First-principles data

DFT-HSE06 predicts that the (100) surface of Ni5Ge (space group Cmmm) (3.5 Å film) (remark: doubtful) has a work function of 4.6 eV.
DFT (LDA) predicts that the (10-10) surface plane of Y₃CBi (space group #194) (17.5 Å thick film) (remark: doubtful: it includes the strain energy of another functional's geometry) has a surface energy of 0.8 J/m2.
DFT-HSE06 predicts that the (001) surface plane of Pd₈AuSn₂ (space group #71) (6.0 Å thick film) has a density of states within about 0.2 eV of the Fermi level of 0.408 states/eV per atom.
DFT-PBEsol gives a (100)-cut slab of BaCoNiP₂ (about 8 Å thick, with strontium in place of the outermost barium) a work function of 4.0 eV.
WC+SOC predicts that the (110) surface of AuAg4 (space group I4/m) (4.5 Å film) has a density of states within about 0.2 eV of the Fermi level of 0.249 states/eV per atom.
r2SCAN+D3(BJ) predicts that an isolated sheet of VSe₂ (space group #194) (4-layer stack) has a mean distance to the nearest neighbour of 2.489 Å, a height between the outermost atoms of 21.80 Å and a mean spacing of the layers of 6.224 Å.
DFT-HSE06 predicts that the (10-10) surface of PdAuIn2 (space group P-3m1) (7.3 Å film) has a density of states within about 0.2 eV of the Fermi level of 0.392 states/eV per atom.
r2SCAN+rVV10 predicts that a Hg atom occupying a Sb lattice site (site 3 of 4) in Ge₂Sb₄SeTe₇ (space group #6) (substitution level 1/8) has a lattice constant a of 7.276 Å, a lattice constant b of 4.197 Å, a lattice constant c of 14.08 Å, a mean distance from the doped site to its 6 nearest neighbours of 3.225 Å and a change in volume per atom of -1.031 %.
r2SCAN+D3(BJ)-ATM predicts that a neutral In-on-Au antisite in Au₄In (space group #12) (30 atoms/cell) has a density of states within about 0.4 eV of the Fermi level of 0.251 states/eV per atom.
DFT-PBEsol gives the (11-20) surface of Pb3Sn2S2Se3 (space group R3m) (6.3 Å film) (remark: doubtful: the cells may differ in a second way, such as a distortion that only some of them made, so their differences needn't come from the stated change) an ionization energy of 4.3 eV.
r2SCAN+rVV10 predicts that Ca3PbMo2O10 (space group Pmm2) (remark: doubtful) has a mean electron mass of 1.91 m_e.
MVS gives an Y atom occupying a Hf lattice site (next to 12 Fe, 3 Hf and 1 Ta) in Hf₂ZrTaFe₈ (space group #156) (x_Y = 16.7%) a density of states within about 0.4 eV of the Fermi level of 0.544 states/eV per atom, a spin polarisation near the Fermi level of 16.17 %, a net spin moment of the cell of 47.38 μB and a largest spin moment on one atom of 2.654 μB.
BEEF-vdW predicts that a neutral vacant S site (site 6 of 6) in Zn₇S₆Te (space group #160) (42 atoms/cell) has a theoretical gap between filled and empty levels of 0.065 eV.
r2SCAN+rVV10 predicts that a Tl atom occupying a Sn lattice site (site 1 of 4) in Mg₃Sn₅O₈ (space group #99) (substitution level 1/10) has a lattice constant a of 5.456 Å, a lattice constant c of 8.743 Å, a mean distance from the doped site to its 4 nearest neighbours of 2.643 Å and a change in volume per atom of -1.808 %.
DFT-HSE06 gives the (101) surface plane of La₅Ga₄Al (space group #123) (7.3 Å thick film) a theoretical band gap of 0.0 eV.
DFT-r2SCAN gives a neutral vacant vanadium site (next to 7 V and 1 Zn) in V₇Zn (space group #166) (32 atoms/cell) a mean outward shift of the defect site's first shell of neighbours of -0.101 Å and a largest shift of a host atom of 0.299 Å.
DFT-r2SCAN gives TaNb₂W₁₃ (space group #38) a density of states within about 0.4 eV of the Fermi level of 0.377 states/eV per atom and an energy of mixing from Ta3W13 and Nb3W13 in the Amm2 structure of 1.716 meV/atom.
mBEEF predicts that the (11-20) surface plane of NiAl₅ (space group #164) (8.4 Å thick film) (remark: doubtful: it includes the strain energy of another functional's geometry) has a surface energy of 1.2 J/m2.
N12 gives Cd₃Zn₂S₃Te₂ (space group #119) (remark: doubtful: it includes the strain energy of another functional's geometry) an energy of formation of -0.5 eV/atom.
DFT-PBEsol predicts that Pt substituting for Ru in LaRu2Ga2 (space group I4/mmm) (1 in 10) has a substitution energy of -1.8 eV.
DFT-r2SCAN gives Hf₂RuSi₂ (space group #12) a density of states within about 0.2 eV of the Fermi level of 0.388 states/eV per atom.
DFT-r2SCAN predicts that the (010) surface of Mg3PdAu (space group Cmcm) (7.9 Å film) has a mean distance to the nearest neighbour of 2.743 Å, a distance between the film's outermost nuclei of 5.994 Å and a shortest distance between two atoms of 2.719 Å.
DFT-PBEsol predicts that the (010) surface plane of Cs₂TlAs (space group #38) (8.4 Å thick film) has a surface energy of 0.3 J/m2.
r2SCAN+D3(BJ) predicts that the (110) surface plane of HfZr₂CN₂ (space group #139) (6.9 Å thick film) has a theoretical band gap of 0.0 eV.